First-principles data

α-Al2O3 (space group R-3c, rhombohedral), C-F pair (C_Al–F_O), defect charge +3, electron spin 1/2, point symmetry ~C1 by HSE06 -> integrated spin density summed over all Al sites -0.02 electrons, integrated spin density summed over all C sites 0.00 electrons, integrated spin density summed over all F sites 0.00 electrons, integrated spin density summed over all O sites 1.02 electrons
W (space group Im-3m, cubic), ordered alloy with ruthenium at a site fraction x = 1/16 on the tungsten sublattice, charge-neutral W15Ru cell with Pm-3m symmetry, uniaxial tensile loading along [100], all other stress components relaxed to zero by r2SCAN -> σ_true (tension, ε = 1%) 3.98 GPa, σ_true (tension, ε = 2.5%) 9.47 GPa, σ_true (tension, ε = 5%) 17.2 GPa, σ_true (tension, ε = 7.5%) 23.1 GPa, σ_true (tension, ε = 10%) 26.8 GPa, σ_true (tension, ε = 12.5%) 28.4 GPa
monolayer HfSe2 on a polar monolayer of α-In2Se3-type Ga2Se3, 1×1 on 1×1 cells, the polar layer strained to fit, the polar layer's dipole away from HfSe2, which lies on its sixfold side by HSE06-D3(BJ) on r2SCAN+rVV10 geometries (remark: not checked against measurements) -> change in electrostatic potential from the vacuum below to the vacuum above -1.328 V
cubic BAs, H in an interstitial position (H_i), charge -1, C3v symmetry, local vibrational mode: the 3rd highest of 4, mostly of atoms other than the defect's H, 2-fold degenerate by r2SCAN (remark: may lie within the host's longitudinal optical band) -> harmonic wavenumber 745 1/cm, vibrational wavenumber in the harmonic approximation using a cell with 64 sites and a single k point 734 1/cm